According to DFT-r2SCAN, Ru6Y5Zr (Immm) has an elastic stiffness constant C11 of 200 GPa, an elastic stiffness constant C12 of 73.1 GPa, an elastic stiffness constant C13 of 114 GPa, an elastic stiffness constant C22 of 238 GPa, an elastic stiffness constant C23 of 74.0 GPa and an elastic stiffness constant C33 of 200 GPa.